Sr6Cu5AgZn6 (P-6)
functional: PET-OMat-S (machine-learned potential)
highest zone-centre vibration of the computed cell: 159.9 cm⁻¹

In3Ga4Sb7 (P1), neutral indium vacancy (site 2 of 3), 28-atom cell, from the pure elements
functional: DFT-r2SCAN
defect formation energy: 2.54 eV

Mg4RhCu3 (P4/mmm), neutral hydrogen at an interstitial site, 32-atom cell
functional: WC
density of states within about 0.4 eV of the Fermi level: 0.374 states/eV per atom

Ga6PAs5 (Pm), tin replacing arsenic (site 3 of 5), 1 in 10
functional: DFT-r2SCAN
lattice constant a: 6.927 Å
lattice constant b: 3.991 Å
lattice constant c: 9.893 Å
mean distance from the doped site to its 4 nearest neighbours: 2.572 Å
change in volume per atom: 2.136 %